Calculated properties

Formula	Space group	System	Functional	Remark	net magnetic moment μ [Bohr magnetons per atom]
Y2MnAsO8	I-4m2	(100) slab, 3.5 Å thin film	r2SCAN+rVV10	-	0.17
HfZr2Cr2N5	C2/m	(010) surface, 8.9 Å film	DFT-HSE06	-	0.58
UPtSn	P-62m	(10-10) slab, 6.3 Å thin film	DFT-PBEsol	-	0.89
Pd3Ni	-	(0001)-oriented slab, ~9 Å thick, outermost Pd replaced by Pt	DFT-PBEsol	-	0.46
post-perovskite CaIrO3	-	(110) slab, 6.0 Å thin film	GAM	doubtful	0.07
Fe2Pd8Sb	C2/m	(100) slab, 20.0 Å thin film	DFT-r2SCAN	-	0.75
CaCu4Zn4	-	(101)-oriented slab, around 11 Å in thickness, indices relative to the ordered structure's axes, outermost Cu exchanged for Mn	DFT-PBEsol	-	0.31
Co3Si2Ge	P-3m1	-	DFT-r2SCAN	-	0.46